Computed values

## Mn4Rh5C in P42/m
r2SCAN results
mass per unit volume: 9.29 g/cm³
E_hull (compound itself excluded from the hull): 131 meV/atom
E_coh: 4.98 eV/atom
electronic density of states at the Fermi level N(EF): 0.65 per eV per atom

## AgHfSn₂ in I-4m2, No. 119
r2SCAN results
mass per unit volume: 10.27 g/cm³
E_hull (compound itself excluded from the hull): 95 meV/atom
E_coh: 4.04 eV/atom
electronic density of states at the Fermi level N(EF): 0.25 per eV per atom

## TaFeSi in Pnma
PBEsol results
mass per unit volume: 11.24 g/cm³
E_hull (compound itself excluded from the hull): -78 meV/atom
electronic density of states at the Fermi level N(EF): 0.78 per eV per atom

## B₄CN₄ in Cm, No. 8
r2SCAN+rVV10 results
mass per unit volume: 2.33 g/cm³
E_hull (compound itself excluded from the hull): 40 meV/atom
E_coh: 6.98 eV/atom

## MoO₆Sc₂ in C2/c, No. 15
r2SCAN results
mass per unit volume: 4.47 g/cm³
E_hull (compound itself excluded from the hull): 18 meV/atom
E_coh: 6.50 eV/atom

## Sc2SnS4 in C2/m
r2SCAN+rVV10 results
mass per unit volume: 3.48 g/cm³
E_coh: 5.15 eV/atom

## BaTi(BO3)2 in R-3
r2SCAN+rVV10 results
mass per unit volume: 4.22 g/cm³
E_hull (compound itself excluded from the hull): 12 meV/atom
E_coh: 6.78 eV/atom

## GaMo₃O₆ in P-1, No. 2
r2SCAN results
mass per unit volume: 5.38 g/cm³
E_hull (compound itself excluded from the hull): 79 meV/atom
E_coh: 5.55 eV/atom

## Pb2ZrO5 in P21/m
r2SCAN+rVV10 results
mass per unit volume: 8.58 g/cm³
E_hull (compound itself excluded from the hull): 37 meV/atom
E_coh: 5.41 eV/atom

## Mg₂MnO₄V in P2/m, No. 10
r2SCAN results
mass per unit volume: 4.64 g/cm³
E_hull (compound itself excluded from the hull): 65 meV/atom
E_coh: 5.34 eV/atom

## Cs₂O₃Pb in Cmcm, No. 63
r2SCAN+rVV10 results
mass per unit volume: 6.53 g/cm³
E_hull (compound itself excluded from the hull): -70 meV/atom
E_coh: 3.63 eV/atom

## CuLi₂O₄Si in C2/c, No. 15
r2SCAN results
mass per unit volume: 3.46 g/cm³
E_hull (compound itself excluded from the hull): 48 meV/atom
E_coh: 5.08 eV/atom

## Ti2MnIn in P4/mmm
r2SCAN results
mass per unit volume: 6.56 g/cm³
E_hull (compound itself excluded from the hull): -8 meV/atom
E_coh: 3.95 eV/atom
electronic density of states at the Fermi level N(EF): 0.52 per eV per atom

## AlP₂Sc in Pmn2₁, No. 31
r2SCAN+rVV10 results
mass per unit volume: 2.83 g/cm³
E_hull (compound itself excluded from the hull): 27 meV/atom
E_coh: 4.95 eV/atom
electronic density of states at the Fermi level N(EF): 0.06 per eV per atom

## Ag3ScO3 in P-1
r2SCAN results
mass per unit volume: 6.73 g/cm³

## Ge₅Nb₃ in C2, No. 5
r2SCAN results
mass per unit volume: 8.17 g/cm³
E_hull (compound itself excluded from the hull): 50 meV/atom
E_coh: 5.15 eV/atom
electronic density of states at the Fermi level N(EF): 0.47 per eV per atom

## Ga5TiO4 in P-1
r2SCAN results
mass per unit volume: 5.04 g/cm³
E_hull (compound itself excluded from the hull): 58 meV/atom
E_coh: 4.67 eV/atom
electronic density of states at the Fermi level N(EF): 0.09 per eV per atom

## Ni2In2O5 in P1
r2SCAN+U results
mass per unit volume: 7.01 g/cm³
E_hull (compound itself excluded from the hull): 55 meV/atom

## In₂N in P-4m2, No. 115
r2SCAN results
mass per unit volume: 7.00 g/cm³
E_hull (compound itself excluded from the hull): 83 meV/atom
E_coh: 3.18 eV/atom
electronic density of states at the Fermi level N(EF): 0.21 per eV per atom

## CoNi5GeTe2 in I4mm
r2SCAN results
mass per unit volume: 8.40 g/cm³
E_hull (compound itself excluded from the hull): 94 meV/atom
E_coh: 4.17 eV/atom
electronic density of states at the Fermi level N(EF): 0.45 per eV per atom

## AgCPt in P3m1, No. 156
r2SCAN results
mass per unit volume: 11.43 g/cm³
E_hull (compound itself excluded from the hull): 773 meV/atom
E_coh: 4.67 eV/atom
electronic density of states at the Fermi level N(EF): 0.37 per eV per atom

## Fe₂Ga₂Te₅ in Pmmn, No. 59
r2SCAN+rVV10 results
mass per unit volume: 5.72 g/cm³
E_hull (compound itself excluded from the hull): 114 meV/atom
E_coh: 3.30 eV/atom
electronic density of states at the Fermi level N(EF): 0.22 per eV per atom

## Ba₃CS in C2/m, No. 12
r2SCAN results
mass per unit volume: 4.02 g/cm³
E_hull (compound itself excluded from the hull): 133 meV/atom
E_coh: 4.22 eV/atom
electronic density of states at the Fermi level N(EF): 0.38 per eV per atom

## B₂GaTi₂ in P-6m2, No. 187
r2SCAN results
mass per unit volume: 5.25 g/cm³
E_hull (compound itself excluded from the hull): 17 meV/atom
E_coh: 5.78 eV/atom
electronic density of states at the Fermi level N(EF): 0.30 per eV per atom